DFT results

Within rev-vdW-DF2, the reaction of adsorbed N,N'-dimethylacetamidinate with adsorbed N2H4 to give adsorbed N,N'-dimethylacetamidine and adsorbed NH2NH on Ru(10-11) (HMe-amd: N,N'-dimethylacetamidine, Me-amd: N,N'-dimethylacetamidinate) (remark: this method missed its lab check) is found to have an activation energy relative to the separately adsorbed reactants of 0.70 eV.

Within r²SCAN+rVV10//rev-vdW-DF2, the Langmuir–Hinshelwood step MoO2F2* + AlH3* → AlH3F* + MoO2F* on Mo(110) (remark: the same calculation in rev-vdW-DF2 missed its lab check; a much lower path may exist; DFT didn't follow the whole path; a reactant or product has no intact minimum) is found to have an activation energy relative to the separately adsorbed reactants of 1.20 eV.